Computed values

HSE gives Sr6SnGeNF (F-43m) (on the lattice of Sr6SnPbNF) (remark: without LO-TO splitting) a highest-frequency Γ mode without LO–TO splitting of 377 cm^-1.
HSE predicts that tetragonal Sc$_{2}$NbZn (P4/mmm, No. 123) ((100) biaxial strain, ε = -2.4%) (remark: without LO-TO splitting) has a highest-frequency Γ mode without LO–TO splitting of 240 cm^-1.
r²SCAN gives tetragonal ordered Mg$_{2.5}$Cd$_{0.5}$Zn$_{2}$Sn (I4/mmm, No. 139) ((001) biaxial strain, ε = +2.4%) (remark: without LO-TO splitting) a highest-frequency Γ mode without LO–TO splitting of 233 cm^-1.
SevenNet-0+D3(BJ) (machine-learned potential) gives Bi3SbS4Br4 (P1) (+2.4% biaxial strain in the (100) plane, other dimensions held) (remark: without LO-TO splitting) a highest-frequency Γ mode without LO–TO splitting of 292 cm^-1.
MACE-MPA-0 (machine-learned potential) predicts that tetragonal Ta$_{2}$W$_{2}$Nb (I4mm, No. 107) (remark: without LO-TO splitting) has a highest-frequency Γ mode without LO–TO splitting of 223 cm^-1.
EAM (force field) gives monoclinic PdPtAuCu$_{2}$ (Cm, No. 8) (remark: without LO-TO splitting) a highest-frequency Γ mode without LO–TO splitting of 202 cm^-1.
HSE gives SrCaAu2Zn (Imm2) (+2% uniaxial strain along [001], other dimensions held) (remark: without LO-TO splitting) a highest-frequency Γ mode without LO–TO splitting of 148 cm^-1.
HISS gives ScLa2Y (I-4m2) (remark: without LO-TO splitting) a highest-frequency Γ mode without LO–TO splitting of 148 cm^-1.